Calculated properties

At the PBEsol ΔSCF on r2SCAN+rVV10 geometries level, a Br atom (in Br3Ti; bonded to Ti, and to 3 Ru of the surface) of reacted TiBr4 (split into Br3Ti (on O and Ru) and Br (on Ru)) on Ru(0001) with one hcp-bound O atom per four top-layer Ru atoms (2×2 periodicity) (coverage 0.99 per nm²) (remark: not checked against measurements; other products may be lower) shows a core-level Br 3d5/2 binding-energy shift (relative to Br bonded to Ti in gaseous TiBr4, after adding the adsorbate-free surface's work function) of -1.24 eV.

According to r2SCAN ΔSCF on r2SCAN+rVV10 geometries, a Br atom (bonded to Hf of the surface; accepting an H bond from O) of reacted SiBr4 (split into Br3Si (on O) and Br (on Hf)) on amorphous HfO2 with 6.7 OH groups/nm² (coverage 0.84 per nm²) (remark: not checked against measurements; one small patch, and a learned potential made the glass; other products may be lower) has a core-level Br 3d5/2 binding-energy shift (relative to Br bonded to Si in gaseous SiBr4) of -3.77 eV, an initial-state part of the Br 3d5/2 shift (relative to Br bonded to Si in gaseous SiBr4) of -2.55 eV and a final-state (screening) part of the Br 3d5/2 shift (relative to Br bonded to Si in gaseous SiBr4) of -1.22 eV.

According to PBEsol ΔSCF on r2SCAN+rVV10 geometries, a Br atom (bonded to Si of the surface) of reacted HBr (split into Br (on Si) and H (on Si)) on bare Si(111), with adatoms and rest atoms (2×2) (coverage 0.65 per nm²) (remark: not checked against measurements; the real surface's full reconstruction is left out; other products may be lower) has a core-level Br 3d5/2 binding-energy shift (relative to Br bonded to H in gaseous HBr) of -3.47 eV.

At the RPBE ΔSCF on r2SCAN+rVV10 geometries level, a Br atom (in Br2Ti; bonded to Ti, and to W of the surface; one of 2 alike) of reacted TiBr4 (split into Br2Ti (on W) and 2 × Br (on W)) on adsorbate-free W(110) (coverage 0.88 per nm²) (remark: not checked against measurements; other products may be lower) shows a core-level Br 3d5/2 binding-energy shift (relative to Br bonded to Ti in gaseous TiBr4, after adding the adsorbate-free surface's work function) of -1.88 eV.

According to PBEsol ΔSCF on r2SCAN+rVV10 geometries, a Br atom (in Br3Sn; bonded to Sn, and to Zn of the surface; one of 2 alike) of the adsorbed product of the step O-H* + SnBr4 → O-SnBr3* + HBr on hydroxylated wurtzite ZnO(0001) (5.6 bridging OH/nm²) (coverage 0.92 per nm²) (remark: not checked against measurements; the slab has an unscreened polarization field; the product may have lower forms) has a core-level Br 3d5/2 binding-energy shift (relative to Br bonded to Sn in gaseous SnBr4) of -4.05 eV.